crystal, space group, case, functional, calculated band gap [eV]
PtSnS3Se, Cm, "freestanding sheet, 3 monolayers", HSE06+D3(BJ), 1.92